Computed values

rocksalt HfN, neutral nitrogen vacancy, under nitrogen-rich conditions by DFT (r2SCAN) → E$_{f}$ 3.36 eV
Zr$_{2}$CuGeSi$_{3}$ (space group Cmcm, #63) by DFT (r2SCAN) → K$_{0}$ 132 GPa
Ca3Mo2O7 (space group Cmc21) by hybrid DFT (HSE06) → calculated bandgap 1.55 eV
Re$_{2}$Fe$_{3}$Al$_{4}$ (space group C2/m, #12) by DFT (r2SCAN) → volume 13.4 Å³ per atom
Ag$_{2}$CdGeTe$_{3}$Se (space group Cm, #8) by r2SCAN+rVV10 → magnetization M 0.00 Bohr magnetons per atom
chalcopyrite BeSnAs2 (space group I-42d) by rev-vdW-DF2 → ΔH$_{f}$ -0.19 eV/atom
Ba$_{2}$ZnSe$_{3}$ (space group Pnma, #62) by hybrid DFT (HSE06) → calculated bandgap 2.65 eV
Zr2SiAsPo2 (space group P-4m2), (001) surface by DFT (r2SCAN) → work function Φ 4.26 eV
KNa$_{2}$CuO$_{2}$ (space group I4mm, #107) by an optimally tuned hybrid (PBE-based, with a spin-orbit correction) → calculated smallest vertical gap minus fundamental gap at the optimally tuned hybrid level 0.47 eV
Ru$_{3}$Ge (space group P4/mmm, #123) by DFT-PBEsol → K$_{0}$ 288 GPa
ordered Sr$_{0.25}$Ca$_{0.75}$O (space group Cmmm, #65), neutral oxygen vacancy by DFT (r2SCAN) → vacancy-induced change in total magnetic moment 0.00 μB
β-Ni$_{2}$P$_{2}$O$_{7}$, face: (3 1 -2) by r2SCAN+U → mean surface energy of the equilibrium morphology 0.76 J/m^2, ECS sphericity 0.86